Computed values

Compound & System & Theory & Remark & Energy relative to the N adatom [eV] \\
\hline
subsurface N_i below the stepped Rh(211) surface & N adlayer at 9.9 at./nm² (7 at./cell), most weakly held atom buried at its energetically preferred site 2.15–4.3 Å down, rest of the layer still on the surface & r2SCAN+rVV10 on rescaled rev-vdW-DF2 geometries & the same calculation in rev-vdW-DF2 missed its lab check on pure metals; the slab may have a lower magnetic state; metastable, as a structure with another adatom moved lies lower; reference state: metastable, as a structure with two adatoms bonded lies lower & 0.61 \\